DFT results

According to AM05, monoclinic Sc5SiSe2S2 in C2/m (remark: doubtful: it includes the strain energy of another functional's geometry) has an energy of mixing from Sc5SiSe4 and Sc5SiS4 in the I4/m structure of 9.229 meV/atom.